Calculated properties

Q: What does DFT-PBEsol give for SnHg2MgTe4 (space group I-4, tetragonal)?
A: The calculated minimum direct band gap is 1.026 eV.

Q: What does DFT (r2SCAN) give for In5AlNP5 (space group Cm)?
A: The mean nearest-neighbor distance dNN(In) is 2.346 Å.

Task: estimate the DD-RSH-CAM result for sodium gallate (space group R-3m, rhombohedral) ((0001) plane strained biaxially by +1%).
Answer: calculated energy gap 6.7 eV

Q: What does hybrid DFT (HSE06) give for Rb3K3Hg3Te2Se (space group Imm2, orthorhombic) (remark: doubtful: it includes the strain energy of another functional's geometry)?
A: The energy of mixing ΔE_mix (reference states: RbKHgTe and RbKHgSe, both in space group F-43m) is -1.038 meV per atom.